Calculated properties

| formula | symmetry | system | functional | remark | result |
|---|---|---|---|---|---|
| Pt2ZrLi | P4/mmm | - | DFT (LDA) | - | formation energy -0.9 eV/atom |
| Mg2Cd4SeTe5 | Cm | - | PET-OMAD-S (machine-learned potential) | - | formation energy -0.6 eV/atom |
| InTiBr6 | R-3 | - | DFT-PBEsol | without LO-TO splitting | highest zone-center phonon 224 cm-1 |
| AlInCr2O8 | P-3m1 | - | SevenNet-l3i5 (machine-learned potential) | without LO-TO splitting | highest zone-center phonon 996 cm-1 |
| GaPt6Sc | P4/mmm | - | WC | - | density of states within about 0.2 eV of the Fermi level 0.654 states/eV per atom |
| Cd2CuC10N4O8H14Cl4 | P-1 | - | DFT-PBEsol | - | shear modulus (Hill average) 7.78 GPa; Young's modulus (Hill average) 20.41 GPa; largest spin moment on one atom 0.614 μB; Poisson's ratio (Hill average) 0.312; longitudinal speed of sound in a polycrystal 3.475 km/s; transverse speed of sound in a polycrystal 1.818 km/s |
| In2Sn3Se3Te3 | C2/m | - | DFT-r2SCAN | - | density of states within about 0.4 eV of the Fermi level 0.337 states/eV per atom |
| Cd4MgS3Se2 | C2/m | - | DFT-r2SCAN | - | calculated band gap 0.5 eV |
| BaCs2O2 | P-1 | - | MACE-MPA-0 (machine-learned potential) | - | bulk modulus 12 GPa |
| Al6AgRhRu2 | Amm2 | - | BEEF-vdW | - | density of states within about 0.2 eV of the Fermi level 0.312 states/eV per atom |
| B6PBi3Sb2 | P3m1 | +2.4% uniaxial strain parallel to [1-100] | DFT-PBEsol | - | volume 18 Å³/atom |
| Ni5Mn3 | Cmmm | - | DFT-r2SCAN | - | density of states within about 0.2 eV of the Fermi level 0.450 states/eV per atom; spin polarisation near the Fermi level -28.38 %; largest spin moment on one atom 3.634 μB |
| C5H8Cl8Ta2O5 | P2_1/c | - | r2SCAN+D3(BJ) | - | density 2.973 g/cm³; mean distance to the nearest neighbour 1.565 Å; lattice constant a 8.804 Å; lattice constant b 15.31 Å; lattice constant c 13.58 Å; β of the conventional cell 104.4 ° |
| IrGe4 | P3_121 | -3% isotropic strain within the (0001) plane | DFT-HSE06 | - | calculated band gap 0.0 eV |
| V2CTe | P63/mmc | - | DFT-HSE06 | - | density of states within about 0.2 eV of the Fermi level 0.456 states/eV per atom; shear modulus (Hill average) 38.16 GPa; Young's modulus (Hill average) 106.1 GPa; elastic constant C11 222.9 GPa; elastic constant C12 143.8 GPa; elastic constant C13 122.6 GPa |
| CsRbK2Sr4Bi4 | I4mm | - | DFT-PBEsol | - | electron effective mass 0.16 m_e |